Simulation summary

We ran r2SCAN+rVV10 on the band of the Si-H stretch of SiH bonded to three Si (4 modes per cell) at the reacting site before the step Si-H* + SiCl4 → Si-SiCl3* + HCl on Si(100)-(2×1), with one H on each dimer atom (1.2 nm² cell) and found that its ν̃_harm of the band's lowest-wavenumber component is 2155 cm-1 and its harmonic wavenumber of the highest mode in the band is 2160 cm-1. We ran r2SCAN+rVV10 on the band of the bend of OH bonded to two Hf (the lower in wavenumber of 2 such; 2 modes per cell) at the reacting site before the step OH* + EtSH → SEt* + H2O on hydroxylated (-111) surface of monoclinic HfO2 with 2.3 terminal OH/nm² and 2.3 bridging OH/nm² (cell area 1.3 nm²) (remark: such values missed their lab check in r2SCAN+rVV10) and found that its ν̃_harm of the band's lowest-wavenumber component is 923 cm-1 and its harmonic wavenumber of the highest mode in the band is 943 cm-1. When the band of the bend of CH bonded to two C and Ru (mixed with the C-C stretch of CH bonded to two C and Ru; the 3rd highest in wavenumber of 5 such; 2 modes per cell) at the reacting site after the step O-H* + RuCp2 → O-Ru(C5H5)* + CpH on α-cristobalite SiO2(101) surface with 4.9 single silanol groups per nm² (cell area 1.6 nm²) is calculated with r2SCAN+rVV10 (remark: such values missed their lab check in r2SCAN+rVV10; the product may have lower forms), the ν̃_harm of the band's lowest-wavenumber component is 1052 cm-1 and the harmonic wavenumber of the highest mode in the band is 1057 cm-1. When the band of the bend of OH bonded to two Al and Mo (2 modes per cell) at the reacting site after the step O-H* + O-MoF5* → (O)2MoF4* + HF (earlier: MoF6 binds at O-H and loses F as HF) on hydroxylated α-Al2O3(0001) with a bridging OH density of 15.3 nm⁻² (cell area 1.4 nm²) is calculated with r2SCAN+rVV10 (remark: such values missed their lab check in r2SCAN+rVV10; the product may have lower forms; less sure, as it couples to atoms that were held), the ν̃_harm of the band's lowest-wavenumber component is 684 cm-1 and the harmonic wavenumber of the highest mode in the band is 689 cm-1. When the band of the Ge-H stretch of GeH bonded to three Ge (4 modes per cell) at the reacting site before the step Ge-H* + Hf(NMe2)4 → Ge-Hf(NMe2)3* + HNMe2 on H/Ge(100)-(2×1) at 1 ML coverage (one H on each dimerized Ge) (cell area 1.3 nm²) is calculated with r2SCAN+rVV10, the ν̃_harm of the band's lowest-wavenumber component is 2054 cm-1, the harmonic wavenumber of the highest mode in the band is 2063 cm-1, the band position in the harmonic approximation with the electric vector perpendicular to the surface is 2063 cm-1 and the infrared absorption wavenumber (harmonic approx., in-plane field) is 2055 cm-1. When the band of the O-H stretch of weakly hydrogen-bonded OH bonded to Ga (5 modes per cell) on GaN(0001), with OH on three in four of the top Ga atoms and H2O on the rest (1.0 nm² cell) is calculated with r2SCAN+rVV10 (remark: the slab has an unscreened polarization field), the ν̃_harm of the band's lowest-wavenumber component is 3648 cm-1, the harmonic wavenumber of the highest mode in the band is 3689 cm-1, the band position in the harmonic approximation with the electric vector perpendicular to the surface is 3676 cm-1 and the infrared absorption wavenumber (harmonic approx., in-plane field) is 3668 cm-1. We ran r2SCAN+rVV10 on the band of the bend of SiH bonded to three C (8 modes per cell) at the reacting site after the step Si-H* + HfCl4 → Si-HfCl3* + HCl on 4H-SiC(0001), with one H on each top Si atom (1.0 nm² cell) (remark: the product may have lower forms; less sure, as it couples to atoms that were held) and found that its ν̃_harm of the band's lowest-wavenumber component is 764 cm-1, its harmonic wavenumber of the highest mode in the band is 822 cm-1, its band position in the harmonic approximation with the electric vector perpendicular to the surface is 802 cm-1 and its infrared absorption wavenumber (harmonic approx., in-plane field) is 787 cm-1. When the band of the Al-N stretch of NH2 bonded to Al (mixed with the motion of the slab's own bonds; the lower in wavenumber of 2 such; 2 modes per cell) at the reacting site before the step N-H* + Hf(NMe2)4 → N-Hf(NMe2)3* + HNMe2 on NH2/H-terminated AlN(10-10) (one NH2 on each surface Al, one H on each surface N) (cell area 0.9 nm²) is calculated with r2SCAN+rVV10, the ν̃_harm of the band's lowest-wavenumber component is 711 cm-1 and the harmonic wavenumber of the highest mode in the band is 715 cm-1. We ran r2SCAN+rVV10 on the band of the scissor of NH2 bonded to Si (2 modes per cell) at the reacting site before the step N-H* + SiMe3Cl → N-SiMe2Cl* + CH4 on (0001)-oriented β-Si3N4 with 6.0 NH2 and 6.0 NH surface species per nm² (cell area 1.5 nm²) (remark: such values missed their lab check in r2SCAN+rVV10) and found that its ν̃_harm of the band's lowest-wavenumber component is 1524 cm-1 and its harmonic wavenumber of the highest mode in the band is 1529 cm-1. When the band of the bend of OH bonded to three Zn (the higher in wavenumber of 2 such; 9 modes per cell) on hydroxylated wurtzite ZnO(0001) surface at a bridging OH coverage of 5.6 nm⁻² (cell area 1.1 nm²) is calculated with r2SCAN+rVV10 (remark: such values missed their lab check in r2SCAN+rVV10; the slab has an unscreened polarization field), the ν̃_harm of the band's lowest-wavenumber component is 545 cm-1 and the harmonic wavenumber of the highest mode in the band is 596 cm-1. When the band of the umbrella of CH3 bonded to Si (3 modes per cell) at the reacting site after the step O-H* + SiMe3(NMe2) → O-SiMe3* + HNMe2 on hydroxylated monoclinic ZrO2(-111), with 4.5 bridging OH per nm² (1.3 nm² cell) is calculated with r2SCAN+rVV10 (remark: such values missed their lab check in r2SCAN+rVV10; the product may have lower forms), the ν̃_harm of the band's lowest-wavenumber component is 1262 cm-1, the harmonic wavenumber of the highest mode in the band is 1276 cm-1, the band position in the harmonic approximation with the electric vector perpendicular to the surface is 1274 cm-1 and the infrared absorption wavenumber (harmonic approx., in-plane field) is 1265 cm-1.